LAK predicts that 1T'-tantalum ditelluride in C2/m (r2SCAN-optimized geometry with lattice parameters b < c < a) (remark: without dispersion, so weakly bound layers or chains may lie too far apart) has a mean Fermi velocity of 4.11 ×10⁵ m/s.